Calculated properties

Q: What does r2SCAN+U give for Sr4MoO6 in C2/c?
A: The upper limit of the phonon spectrum is 610 1/cm, the centroid of the phonon DOS is 269 1/cm, the Debye temperature θD from the average phonon frequency is 517 K, the width of the widest forbidden frequency range between phonon bands is 24 1/cm, the E_ZPE is 50.1 meV/atom and the mass-specific isochoric heat capacity at 298 K is 0.430 J/g·K.

Task: estimate the r2SCAN+U result for CaMnTi(PO4)3 in Cc.
Answer: upper limit of the phonon spectrum 1242 1/cm, highest LO phonon frequency at Γ 1242 1/cm, centroid of the phonon DOS 485 1/cm, Debye temperature θD from the average phonon frequency 930 K, width of the widest forbidden frequency range between phonon bands 230 1/cm and E_ZPE 90.1 meV/atom

Task: estimate the r2SCAN result for ilmenite-type GeMgO3.
Answer: upper limit of the phonon spectrum 758 1/cm, highest LO phonon frequency at Γ 758 1/cm, centroid of the phonon DOS 428 1/cm, Debye temperature θD from the average phonon frequency 820 K, width of the widest forbidden frequency range between phonon bands 0 1/cm and E_ZPE 79.5 meV/atom

Task: estimate the r2SCAN result for O3PtZn in R-3.
Answer: upper limit of the phonon spectrum 669 1/cm, centroid of the phonon DOS 367 1/cm, Debye temperature θD from the average phonon frequency 704 K, width of the widest forbidden frequency range between phonon bands 107 1/cm, E_ZPE 68.3 meV/atom and mass-specific isochoric heat capacity at 298 K 0.304 J/g·K